Simulation summary

Formula & Symmetry & System & Method & Result \\
\hline
rock-salt GaN & Fm-3m & holes & HSE06 + SOC & Seebeck coefficient S at room temperature and doping concentration 1e+18 cm⁻³ 714 μV K⁻¹; Seebeck coefficient S at room temperature and doping concentration 1e+19 cm⁻³ 516 μV K⁻¹; Seebeck coefficient S at room temperature and doping concentration 1e+20 cm⁻³ 320 μV K⁻¹; Seebeck coefficient S at room temperature and doping concentration 1e+21 cm⁻³ 142 μV K⁻¹ \\
La3YO6 & R-3 & electrons & HSE06 + SOC & Seebeck coefficient S at room temperature and doping concentration 1e+18 cm⁻³ -410 μV K⁻¹; Seebeck coefficient S at room temperature and doping concentration 1e+19 cm⁻³ -219 μV K⁻¹; Seebeck coefficient S at room temperature and doping concentration 1e+20 cm⁻³ -73 μV K⁻¹ \\